DFT results

| Crystal | Method | Remark | Result |
|---|---|---|---|
| amorphous Ge<sub>0.09</sub>Sb<sub>0.32</sub>Se<sub>0.59</sub> | r2SCAN+rVV10 | a learned potential made the glass | mass density 5.012 g/cm3; elastic modulus (E) 18.3 GPa; average coordination number Z 2.58; average bond length 2.585 Å; formation energy per atom -0.186 eV/atom |
| amorphous Fe<sub>0.7</sub>B<sub>0.2</sub>P<sub>0.1</sub> | DFT-r2SCAN | a learned potential made the glass | mass density 7.040 g/cm3; average coordination number Z 11.9; average bond length 2.455 Å; formation energy per atom -0.0767 eV/atom |
| amorphous Ta<sub>0.89</sub>Y<sub>0.11</sub>O<sub>2.39</sub> | r2SCAN+rVV10 | a learned potential made the glass | mass density 7.344 g/cm3; elastic modulus (E) 87.3 GPa; cation coordination number (mean) 5.78; average bond length 2.006 Å; formation energy per atom -3.11 eV/atom |
| amorphous AlSiO<sub>x</sub>N<sub>y</sub> (Al:Si = 80:20, O:N = 82:18) | r2SCAN+rVV10 | a learned potential made the glass | mass density 3.086 g/cm3; elastic modulus (E) 163 GPa; cation coordination number (mean) 4.41; average bond length 1.801 Å; formation energy per atom -2.78 eV/atom |
| amorphous In<sub>0.61</sub>Mg<sub>0.2</sub>Zn<sub>0.19</sub>O<sub>1.305</sub> | r2SCAN+rVV10 | a learned potential made the glass | mass density 6.026 g/cm3; elastic modulus (E) 111 GPa; cation coordination number (mean) 5.13; average bond length 2.106 Å; formation energy per atom -1.92 eV/atom |
| amorphous As<sub>0.23</sub>Se<sub>0.08</sub>S<sub>0.69</sub> | r2SCAN+rVV10 | a learned potential made the glass | mass density 2.825 g/cm3; elastic modulus (E) 11.2 GPa; average coordination number Z 2.23; average bond length 2.218 Å; formation energy per atom 0.0131 eV/atom |
| amorphous Zr<sub>0.33</sub>Ti<sub>0.3</sub>Hf<sub>0.23</sub>Al<sub>0.14</sub>O<sub>1.93</sub> | r2SCAN+rVV10 | a learned potential made the glass | mass density 5.704 g/cm3; elastic modulus (E) 135 GPa; cation coordination number (mean) 5.97; average bond length 2.035 Å; formation energy per atom -3.51 eV/atom |
| amorphous SiLaO<sub>x</sub>N<sub>y</sub> (Si:La = 64:36, O:N = 79:21) | a learned potential | - | mass density 4.124 g/cm3; atom density 70.22 atoms/nm³; mean coordination number (CN) of cations 5.132 |